First-principles data

Crystal  Space group  Case  Method  Remark  Result
NiMoP2  P63/mmc  -  vdW-DF2  -  average DOS within approximately ±0.2 eV of the Fermi level 0.367 states/eV per atom
Y3ZnCu2  P4/mmm  -  HSE06  -  average DOS within approximately ±0.2 eV of the Fermi level 0.476 states/eV per atom
FrFeF6  R-3m  at the lattice parameters of FrRuF6  PBEsol  -  frequency of the lowest Γ-point optical mode (negative values denote imaginary frequencies) 17.57 cm⁻¹
Mo2RhCo  Pmmm  +2.4% [001] uniaxial strain  r2SCAN  -  lattice constant a 2.683 Å; lattice constant b 3.752 Å; lattice parameter c 5.484 Å; crystal density 10.64 g cm⁻³; average nearest-neighbour interatomic distance 2.627 Å; shortest Co–neighbor distance in the first coordination shell 2.645 Å
LiIrSe2  R-3m  +3% biaxial strain in (11-20), no Poisson relaxation  PBEsol  -  ΔE vs. the undeformed cell 13.38 meV/atom; mean in-plane stress σ∥ (positive = tensile) 3.694 GPa
Zr4ZnSnC2  P-6m2  -  MACE-MPA-0 (machine-learned potential)  -  second-order elastic constant C44 62.12 GPa; polycrystalline Poisson's ratio ν (Hill average) 0.261; polycrystalline longitudinal sound velocity 5.559 km s⁻¹; speed of sound (shear waves, polycrystal) 3.160 km s⁻¹; Debye characteristic temperature from elastic data 402.4 K
Ca2NiPtN  P4/mmm  -  PET-OMat-S (machine-learned potential)  -  bulk modulus K 85 GPa
V2ZnN  P63/mmc  -  HSE12s  -  average DOS within approximately ±0.2 eV of the Fermi level 0.499 states/eV per atom
LaScTa2O8  C2  -1% biaxial strain in the (100) plane  evGW0@PBEsol  -  calculated smallest direct gap 6.072 eV
BaMg3Te4  Pm-3m  -  HSE06  -  calculated Eg 0.49 eV
zinc-blende BAs  -  +3% [001] uniaxial strain  PET-MAD-S 1.6 (machine-learned potential)  -  ΔE vs. the undeformed cell 8.909 meV/atom; uniaxial tensile stress (negative in compression) 6.908 GPa
tetragonal BaO2  -  -3% [100] uniaxial strain  PBEsol  -  ΔE vs. the undeformed cell 4.835 meV/atom; uniaxial tensile stress (negative in compression) -3.035 GPa
Li2NaAuO  P4/mmm  -  HSE06  -  atomic volume 14.7 Å^3/atom
ordered Mg0.5Hg0.5BeTe2  P3m1  at the lattice parameters of CdHgBe2Te4  PBEsol  without LO-TO splitting  top zone-centre optical mode 476 cm⁻¹
ordered Mg0.5Cd0.25Zn0.25Te  Cm  +1.5% [010] uniaxial strain  PBEsol  -  ΔE vs. the undeformed cell 0.872 meV/atom; uniaxial tensile stress (negative in compression) 0.576 GPa
AlB2-type ZrB2  P6/mmm  +0.5% isotropic strain within the (10-10) plane  PBEsol  -  average DOS within approximately ±0.2 eV of the Fermi level 0.102 states/eV per atom; ΔE vs. the undeformed cell 0.971 meV/atom; mean in-plane stress σ∥ (positive = tensile) 3.050 GPa
Ti2TaAl5  Pmmm  -  r2SCAN+rVV10  -  average DOS within approximately ±0.2 eV of the Fermi level 0.379 states/eV per atom
ordered Sc0.5Al0.5N  R-3m  +3% biaxial strain in (0001), no Poisson relaxation  mBJ  -  calculated Eg 1.42 eV
YLuV2O8  I-4m2  -  PBEsol  -  calculated Eg 2.92 eV
CaGe3S4  Pm  -2.4% isotropic strain within the (010) plane  BEEF-vdW  -  ΔE vs. the undeformed cell 5.924 meV/atom; mean in-plane stress σ∥ (positive = tensile) -1.604 GPa
Rb2NaAlH6  Fm-3m  -  PBEsol  -  atomic volume 13.8 Å^3/atom
Mn6N  P-31m  +0.8% isotropic strain within the (0001) plane  r2SCAN  -  frequency of the lowest Γ-point optical mode (negative values denote imaginary frequencies) 175.8 cm⁻¹
WCo4Al3  I4/mmm  -  r2SCAN+rVV10  -  atomic volume 12.0 Å^3/atom
Cr3Co6In2Ga  Immm  -  HSE06  doubtful  enthalpy of mixing ΔH_mix from the Fm-3m end members CrCo2In and CrCo2Ga 7.522 meV/atom